DFT results

| crystal | space group | system | functional | remark | average lattice thermal conductivity at 300 K from the Boltzmann transport equation with r2SCAN [W/m-K] | κ_lat along the lowest-conductivity axis (T = 300 K, BTE, r²SCAN) [W/m-K] | lattice thermal conductivity anisotropy ratio κ_max/κ_min at 300 K (BTE, r2SCAN) |
|---|---|---|---|---|---|---|---|
| AlMn2 | No. 139 | temperature: 300 | Boltzmann equation in r2SCAN | without scattering by electrons or spins; metallic, and in good metals electrons carry most of the heat; the lattice part leaves out scattering by electrons, so may be too high | 19.60 | 14.88 | 1.48 |
| CoNiS4 | No. 14 | temperature: 300 | Boltzmann equation in r2SCAN | without scattering by electrons or spins; metallic, and in good metals electrons carry most of the heat; the lattice part leaves out scattering by electrons, so may be too high | 10.81 | 10.08 | 1.18 |
| ZrNiGa | P-62c | temperature: 300 | Boltzmann equation in r2SCAN | without scattering by electrons; metallic, and in good metals electrons carry most of the heat; the lattice part leaves out scattering by electrons, so may be too high | 5.16 | 4.96 | 1.12 |